Computed values

DFT-LDA predicts that the CoIn2(1 0 1) surface (space group I4/mcm) (film 10.5 angstroms in thickness) (remark: doubtful: it includes the strain energy of another functional's geometry) has a surface energy of 1.10 J/m².